DFT results

Within r2SCAN, W_Cu substitutional defect in amorphous Cu$_{50}$Ta$_{50}$ (averaged over sites) (remark: not checked against measurements; a learned potential made the glass; only 1 site gave a value; sites were chosen for an easy hop of the host's atom) is found to have a binding energy to a neighboring Cu vacancy (positive = attractive) of -0.12 eV and a hopping barrier to a neighbouring vacant Cu site of 1.22 eV.

Ru_Cu substitutional defect in amorphous Cu$_{50}$Zr$_{50}$ (averaged over sites) was studied in r2SCAN (remark: not checked against measurements; a learned potential made the glass; only 1 site gave a value; sites were chosen for an easy hop of the host's atom), where its binding energy to a neighboring Cu vacancy (positive = attractive) equals 0.15 eV.

Ti on Cu's site in amorphous Cu50Ta50 (mean over sites) was studied in r2SCAN (remark: not checked against measurements; a learned potential made the glass; some hops differ from the host atom's; only 2 sites gave a value; sites were chosen for an easy hop of the host's atom), where its binding energy to a neighboring Cu vacancy (positive = attractive) equals 0.45 eV.

Within PBEsol on r2SCAN geometries, Rh_Cu substitutional defect in amorphous Cu$_{50}$Ta$_{50}$ (averaged over sites) (remark: not checked against measurements; a learned potential made the glass; only 2 sites gave a value; sites were chosen for an easy hop of the host's atom) is found to have a binding energy to a neighboring Cu vacancy (positive = attractive) of 0.03 eV and a hopping barrier to a neighbouring vacant Cu site of 0.76 eV.

Within RPBE on r2SCAN geometries, Ir_Cu substitutional defect in amorphous Cu$_{50}$Zr$_{50}$ (averaged over sites) (remark: not checked against measurements; a learned potential made the glass; sites were chosen for an easy hop of the host's atom) is found to have a binding energy to a neighboring Cu vacancy (positive = attractive) of 0.15 eV and a hopping barrier to a neighbouring vacant Cu site of 1.03 eV.

Within PBEsol on r2SCAN geometries, Al on Cu's site in amorphous Cu50Zr50 (mean over sites) (remark: not checked against measurements; a learned potential made the glass; only 1 site gave a value; sites were chosen for an easy hop of the host's atom) is found to have a binding energy to a neighboring Cu vacancy (positive = attractive) of 0.05 eV.

Within RPBE on r2SCAN geometries, Sn_Cu substitutional defect in amorphous Cu$_{50}$Ta$_{50}$ (averaged over sites) (remark: not checked against measurements; a learned potential made the glass; only 1 site gave a value; sites were chosen for an easy hop of the host's atom) is found to have a binding energy to a neighboring Cu vacancy (positive = attractive) of 0.07 eV and a hopping barrier to a neighbouring vacant Cu site of 0.95 eV.

Na on Cu's site in amorphous Cu50Ta50 (mean over sites) was studied in PBEsol on r2SCAN geometries (remark: not checked against measurements; a learned potential made the glass; only 2 sites gave a value; sites were chosen for an easy hop of the host's atom), where its binding energy to a neighboring Cu vacancy (positive = attractive) equals 0.40 eV.